First-principles data

Q: What does PBEsol ΔSCF on HSE06 geometries give for an Al atom (bonded to 5 O at 1.82 to 2.06 Å; 2.3 Å from the defect's centre; 5.5 Å into the amorphous Al2O3 from the other interface) at an O vacancy (charge +2; 4.2 Å into the amorphous Al2O3 from the interface) in a stack of non-crystalline Al2O3 layer over a non-crystalline In3GaZn2O8 underlayer (remark: atoms' shifts narrowly missed their lab check; one small model of the interface; includes a wider rearrangement of the stack; an unsure alignment; the frozen core made Al's shifts 12% off in test molecules)?
A: The Al 2p chemical shift relative to the same atom in the absence of the defect is 0.70 eV, the contribution of initial-state effects to the aluminum 2p XPS shift compared with the same atom without the defect is 0.60 eV and the Al 2p chemical shift due to final-state effects, relative to the same atom in the defect-free system is 0.10 eV.

Q: What does HSE06 ΔSCF give for an Al atom (bonded to 4 O at 1.75 to 1.87 Å; 2.4 Å from the defect's centre; 0.1 Å into the amorphous Al2O3 from the interface) at an O vacancy with added H (charge +3; 1.6 Å into the amorphous Al2O3 from the interface) in a stack of amorphous Al2O3 on β-Ga2O3(-201) (remark: atoms' shifts narrowly missed their lab check; one small model of the interface; the glass has partly ordered; includes a wider rearrangement of the stack; atoms move off their sites; the passivant doesn't stay bonded at the defect; the frozen core made Al's shifts 12% off in test molecules)?
A: The Al 2p chemical shift relative to the same atom in the absence of the defect is 0.86 eV.

Task: estimate the HSE06 ΔSCF result for an Al atom (bonded to 1 H at 1.69 Å and 4 O at 1.82 to 1.92 Å; bonded to the added H; 0.3 Å into the amorphous Al2O3 from the interface) at an O vacancy with added 2 H (charge +2; 1.8 Å into the amorphous Al2O3 from the interface) in a stack of amorphous Al2O3 on amorphous SiO2 (remark: atoms' shifts narrowly missed their lab check; one small model of the interface; includes a wider rearrangement of the stack; the frozen core made Al's shifts 12% off in test molecules).
Answer: ΔEB(Al 2p) referenced to the average line position inside the a-Al2O3 layer without the defect 1.65 eV

Task: estimate the r2SCAN ΔSCF on HSE06 geometries result for an Al atom (bonded to 3 N at 1.80 to 2.06 Å and 1 Si at 2.55 Å; 2.7 Å from the defect's centre; 0.6 Å into the Al0.25Ga0.75N from the interface at the N face (000-1) of Al0.25Ga0.75N) at an N vacancy (charge -1; 3.3 Å into the Al0.25Ga0.75N from the interface at the N face (000-1) of Al0.25Ga0.75N) in a stack of Si3N4/Al0.25Ga0.75N structure with polar interfaces (remark: atoms' shifts narrowly missed their lab check; one small model of the interface; the frozen core made Al's shifts 12% off in test molecules).
Answer: EB(Al 2p) − ⟨EB⟩(Al 2p inside defect-free Al0.25Ga0.75N) -1.01 eV

Q: What does PBEsol ΔSCF on r2SCAN geometries give for the point defect S_{As} in zinc-blende aluminium arsenide (F-43m) (charge +1, atom: Al with 3 As at 2.44 Å and 1 S at 2.47 Å, 2.5 Å from the defect) (remark: such values missed their lab check, which had only other elements; one k-point can split like atoms by about 0.3 eV)?
A: The Al 2p core-level binding energy shift from the defect-free crystal is 0.83 eV.

Q: What does PBEsol ΔSCF on r2SCAN geometries give for Ag on Zn's site next to Al on Zn's site in wurtzite ZnO (P63mc) (charge 0, atom: Al with 4 O at 1.74 to 1.80 Å, part of the defect) (remark: such values missed their lab check, which had only other elements)?
A: The Al 2p core-level shift with respect to Al_Zn in the +1 charge state is -0.55 eV.

Task: estimate the r2SCAN ΔSCF result for Ca on Al's site next to a vacancy of N in wurtzite AlN (P63mc) (charge 0, atom: Al with 3 N at 1.85 to 1.90 Å, 1.9 Å from the defect) (remark: such values missed their lab check, which had only other elements).
Answer: Al 2p core-level binding energy shift from the defect-free crystal 0.08 eV, initial-state Al 2p binding-energy shift with respect to the pristine crystal 0.54 eV and final-state term of the Al 2p CLS (referenced to the defect-free bulk) -0.46 eV

Q: What does PBEsol ΔSCF on r2SCAN geometries give for F on O's site next to Zr on Al's site in α-Al2O3 (R-3c) (charge -2, atom: Al with 1 F at 1.81 Å and 5 O at 1.97 to 2.10 Å, 1.8 Å from the defect) (remark: such values missed their lab check, which had only other elements)?
A: The Al 2p core-level binding energy shift from the defect-free crystal is -1.77 eV.